Computed values

At the r2SCAN+D3(BJ) level, orthorhombic SSeSi (space group Pbcm) (Pbcm ordered phase, 67% dissimilar pairs) shows a total energy with respect to the Pbcm configuration with 33% unlike-atom pairs of 1.934 meV/atom.